HSE06 hybrid DFT predicts that a thin (101̄0)-oriented layer of Sc₂AlN₃ (≈8-Å-thick layer, film plane {211} in the underlying cubic frame, outermost Sc exchanged for Ga) has a CBM depth below vacuum of 4.9 eV.

GGA-PBE predicts that the (001) surface plane of orthorhombic SrZrO₃ in Pnma (5.8 Å thick layer) has a CBM depth below vacuum of 1.4 eV.